Ga₂B₄As₃Sb₃ (P3m1, No. 156) by DFT-PBEsol → elastic stiffness c33 218.7 GPa, elastic stiffness c44 57.76 GPa, Poisson's ratio (Voigt–Reuss–Hill average) 0.210, empirically estimated Vickers hardness 10.08 GPa, longitudinal sound speed in the polycrystalline material 5.632 km s⁻¹, polycrystalline transverse sound velocity 3.411 km s⁻¹
MgCdZnMoO₆ (R3, No. 146) by SevenNet-l3i5 (machine-learned potential) → elastic stiffness c44 45.29 GPa, Poisson's ratio (Voigt–Reuss–Hill average) 0.315, longitudinal sound speed in the polycrystalline material 5.880 km s⁻¹, polycrystalline transverse sound velocity 3.058 km s⁻¹, Debye temperature Θ_D from the average sound velocity 448.1 K
Sr₂Ge (Fm3̄m, No. 225) by PBEsol on HSE06 bands + spin-orbit coupling → spherically averaged electron mobility μ_n (300 K) 56.32 cm2/V·s, longitudinal electron mobility (parallel to stress, 300 K) 56.32 cm2/V·s, average electron mobility perpendicular to the stress at 300 K 56.32 cm2/V·s, μ_h (300 K, directional average) 11.06 cm2/V·s, hole mobility along the stress direction at 300 K 11.06 cm2/V·s, average hole mobility perpendicular to the stress at 300 K 11.06 cm2/V·s
NaMgAsO4 (I-4) by r²SCAN+D3(BJ)-ATM → theoretical bandgap 4.70 eV
TiCu2Pd (P4/mmm) by optB86b-vdW → average volume per atom 13.7 A^3/atom
Sr₃PbSe₄ (P4/mmm, No. 123), (001) biaxial strain, ε = +0.5% by DFT (r2SCAN) → a 4.440 Å, c-axis length 12.51 Å, ρ 5.295 g/cc, mean NN distance 3.116 Å, minimum distance from Sr to its nearest neighbors 3.100 Å, distance from strontium to the furthest atom in its first coordination sphere 3.152 Å
Nb2PtAl3 (Cmmm), -1% biaxial strain in the (001) plane by r²SCAN+rVV10 → density of states within about 0.2 eV of the Fermi energy 0.284 states/eV per atom
Ga₅NPAs₃ (Cm, No. 8) by hybrid DFT (HSE06) → electron effective mass 0.08 m_e
InAlBi2 (Pmmn) by DFT (r2SCAN) → Debye temperature Θ_D from the average sound velocity 175.3 K
LiCuGa₂Se₄ (I4̄2m, No. 121), ε = +1% along [100], all other strain components zero by PET-OMAD-S (machine-learned potential) (remark: without LO-TO splitting) → maximum zone-center phonon frequency (no LO-TO splitting) 379 cm-1
wurtzite BeO (P6₃mc, No. 186), (101̄0) biaxial strain, ε = -2% by DFT (r2SCAN) → c-axis length 4.288 Å, ρ 3.114 g/cc, mean NN distance 1.627 Å, minimum distance from Be to its nearest neighbors 1.627 Å, distance from beryllium to the furthest atom in its first coordination sphere 1.641 Å, strain component in the direction normal to (101̄0) 0.958 %; vs experiment: unstrained BeO (hexagonal, P63mc): a = 2.69, c = 4.37 Å; unstrained BeO (α, P63mc): density = 3.01 g/cm³
Ti₂GaSn (I4̄m2, No. 119) by hybrid DFT (HSE06) → theoretical bandgap 0.00 eV
SrB₂PtO₆ (R3̄, No. 148), 4 GPa by DFT (r2SCAN) (remark: without LO-TO splitting) → maximum zone-center phonon frequency (no LO-TO splitting) 1299 cm-1
SiBiTe₃ (R3̄, No. 148) by rVV10 → average volume per atom 34.3 A^3/atom
LaTaO₄ (Cmc2₁, No. 36) by evGW0@r²SCAN → theoretical bandgap 5.56 eV
Ca₄GeAs (P4/mmm, No. 123), keeping the Ca₄SnAs lattice by DFT (r2SCAN) → basal-plane resistivity due to electron-phonon scattering at 300 K 91.94 micro-ohm cm, c-axis electron-phonon resistivity at 300 K 84.70 micro-ohm cm, electron-phonon coupling constant λ 0.457, electron MFP at 300 K 3.719 nm
SrMgSi (Pnma, No. 62) by DFT-PBEsol → average volume per atom 24.7 A^3/atom
Ca₄La₄IrRu (I4/mmm, No. 139), (001) biaxial strain, ε = -0.5% by DFT-PBEsol → theoretical bandgap 0.00 eV
ordered Cs₀.₅Rb₀.₅K₂TeH (I4/mmm, No. 139) by PET-MAD-S 1.6 (machine-learned potential) → average volume per atom 32.9 A^3/atom
ZrPt₂Ge₃ (Pm, No. 6) by DFT (LDA) → density of states within about 0.2 eV of the Fermi energy 0.576 states/eV per atom
ScWN₃ (Pmc2₁, No. 26) by DFT (r2SCAN) → ρ 7.563 g/cc, mean NN distance 1.910 Å, a 3.472 Å, unit-cell parameter b 5.811 Å, c-axis length 5.894 Å, Sc-site bond length averaged over the 8 nearest neighbours 2.395 Å
HfS₂ (Pa3̄, No. 205) by HSE06+D3(BJ) → theoretical minimum direct band gap 1.492 eV
CaMgPd₆ (P4/mmm, No. 123) by DFT-PBEsol → bulk modulus K 133 GPa
Sn₃P₄ (P4̄3m, No. 215), keeping the Ge₃P₄ lattice by DFT (r2SCAN) → theoretical bandgap 0.26 eV
Rb₄H₂ClBr (P2/m, No. 10), 6 GPa by PET-OMAD-S (machine-learned potential) (remark: without LO-TO splitting) → maximum zone-center phonon frequency (no LO-TO splitting) 905 cm-1
SrGa₂O₄ (C2, No. 5) by DFT-PBEsol → polycrystalline transverse sound velocity 2.683 km s⁻¹, Debye temperature Θ_D from the average sound velocity 365.9 K
ordered In₀.₂₅Ga₀.₇₅P₀.₇₅As₀.₂₅ (R3m, No. 160) by DFT-PBEsol → softest optical mode frequency at q = 0 (negative if unstable) 42.28 cm-1
In₂Si₂S₃O₃ (P1, No. 1), uniaxial strain ∥ [001]: -1% by DFT-PBEsol → theoretical minimum direct band gap 1.755 eV
CrNi₅ (Cmmm, No. 65) by DFT (LDA) → density of states within about 0.4 eV of the Fermi energy 1.570 states/eV per atom, maximum local spin moment 0.000 Bohr magnetons
Ta₃C₂As (P6₃/mmc, No. 194) by hybrid DFT (HSE06) → theoretical bandgap 0.00 eV
NiPt2Zn (P4/mmm) by LAK → theoretical bandgap 0.00 eV
ordered Zr₀.₅Ti₀.₅Te₂Br₂ (C2, No. 5) by rev-vdW-DF2 → formation energy per atom -1.04 eV/atom